{"compound": "BaPdIn2", "space_group": "Cmcm", "method": "optB88-vdW", "density of states within about 0.2 eV of the Fermi energy [states/eV per atom]": 0.667}
{"compound": "VNbTa2S8", "space_group": "Pmm2, #25", "method": "rVV10", "volume per atom [Å³ per atom]": 19.7}
{"compound": "Zn2SrO3", "space_group": "Immm, #71", "method": "rigid-ion Morse (force field)", "bulk elastic modulus [GPa]": 125}
{"compound": "PbSiTeO6", "space_group": "P312, #149", "method": "DFT (r2SCAN)", "theoretical Eg [eV]": 3.00}